Simulation summary

r2SCAN predicts that Fe3Pd5 (Cmmm, orthorhombic) has a bulk modulus of 180 GPa. an independent-particle absorption spectrum (r2SCAN, shifted to HSE06's gap) gives KNd2CuS4 (Cmcm, orthorhombic) (gap: HSE06, wavelength: 589, thickness: 500) (remark: 4f levels left out) a calculated height of the onset of absorption above the band gap of 0.54 eV, a refractive index at 589 nm of 2.56 and a birefringence at 589 nm of 0.189. r2SCAN predicts that CaZnMoO5 (C2/m) has a volume of 16.8 Å³ per atom. r2SCAN predicts that NiIr2 (011) (Immm, orthorhombic) (no spin) has a work function of 5.02 eV. r2SCAN predicts that Ni2FeS3 (Imm2, orthorhombic) has an energy of formation of -0.47 eV per atom. r2SCAN+U predicts that the (110) surface of beta-MoO3 (P21/c) has a surface energy of 0.42 J/m². r2SCAN+rVV10 gives CsHf2Te3Se (0001) (R-3m, rhombohedral) a surface energy of 0.27 J/m². r2SCAN gives Sr7Ru2O12 (P21212, orthorhombic) a shear modulus of 46 GPa and a Young's modulus of 120 GPa.